First-principles data

Formula  Space group  Functional  Remark  Result
trigonal CaZn5O6  P31m, No. 157  DFT-PBEsol  -  bulk modulus 130 GPa
tetragonal TiSi4C5  I-4, No. 82  BLYP  doubtful  hole mass (harmonic mean over directions) 1.256 m_e